First-principles data

formula; symmetry; case; theory; remark; result
SrNi3Ge2; P63/mmc; -; r2SCAN + Boltzmann transport; this method missed its lab check; "phonon-limited resistivity at 295 K (along a) 8.46 μΩ cm; phonon-limited resistivity at 295 K (along c) 215 μΩ cm; phonon-limited resistivity at 295 K (averaged over directions) 12.4 μΩ cm"
a-InGaZnO₄ (cooling rate 3 K/ps); -; "In atom (bonded to 5 O; 3.27 Å from the defect) at interstitial H (charge -1; as H on metal; nearest metals Zn at 1.8 Å, In at 2.0 Å, In at 2.4 Å, Ga at 2.7 Å and Ga at 2.7 Å)"; r2SCAN; "such values missed their lab check, which had only other elements; a learned potential made the glass; usually not the lowest form at this charge"; "quadrupole coupling C_Q of ¹¹⁵In -212 MHz; field-gradient asymmetry η 0.33"
bare Ru(0001); -; "reaction Ru(PhEt)(Et-chd) → Ru(PhEt)* + Et-chd* (Ru(PhEt)(Et-chd) = (1-ethyl-1,4-cyclohexadiene)(ethylbenzene)ruthenium) at a full inhibitor layer of butanethiol (bound by BuSH → C4H9S* + ½ H2; 5.7 per nm²), 1.57 nm² cell"; rev-vdW-DF2//r2SCAN+rVV10; "not checked against measurements; a surface atom is drawn up, over an unknown barrier; from a constrained structure, not a true saddle; its electronic state is in doubt"; "transition-state energy (relative to the separated reactants) 7.40 eV; activation barrier (from the adsorbed state) 7.91 eV; shift of the transition-state energy by the inhibitor (inhibited less uninhibited surface, each at its best site) 9.07 eV"
Ni1 Pd1 Si1; P6̄2m; relaxed using the r2SCAN functional; r2SCAN + Boltzmann transport with a constant mean free path; "this method missed its lab check; the mean Hall coefficient's sign depends on the scattering that is assumed"; "ordinary weak-field Hall coefficient at 295 K (negative if electron-like) (field along a) 7.85 ×10⁻¹⁰ m³/C; ordinary weak-field Hall coefficient at 295 K (negative if electron-like) (field along c) -6.77 ×10⁻¹⁰ m³/C; ordinary weak-field Hall coefficient at 295 K (negative if electron-like) (averaged over directions) 2.97 ×10⁻¹⁰ m³/C"
WS₂ monolayer on a polar CuInP₂S₆ monolayer; -; (2×2)/(1×1) supercell, lattice mismatch taken up by the polar layer, its dipole and Cu side facing WS₂; optB86b-vdW; not checked against measurements; "interlayer binding energy 20.83 meV/Å²; interlayer spacing between the facing atomic planes 3.260 Å; electrostatic potential step (vacuum above minus below) 0.415 V"
Si2N2O; Cmc21; vacancy of O, in its lowest form at each charge; HSE06; "the supercell may bias an open shell's anisotropy; not checked against measurements"; "lowest principal value of the elastic dipole (positive if it expands the crystal) (charge -1, Fermi level at the valence band top) -14.6 eV; middle principal value of the elastic dipole (positive if it expands the crystal) (charge -1, Fermi level at the valence band top) -3.2 eV; highest principal value of the elastic dipole (positive if it expands the crystal) (charge -1, Fermi level at the valence band top) -0.2 eV"
Si₀.₅Ge₀.₅(100)-(2×1), initially with one H on each dimer atom, in which 3.3 H per nm² have been swapped for Br; -; reaction H(surface) + 1/2 Br2(g) → Br(surface) + 1/2 H2(g), 1.23 nm² surface cell; RPBE//r2SCAN+rVV10; "r2SCAN+rVV10 missed its lab check on metals; one random arrangement of the alloy"; mean reaction energy (from zero up to this coverage) -1.17 eV
reaction GeCl₂(OH)(g) + e⁻ → GeCl(OH)⁺(g) + Cl(g) + 2e⁻; -; -; ωB97M-V//ωB97X-D3(BJ); not checked against measurements; thermochemical threshold energy at 0 K 11.77 eV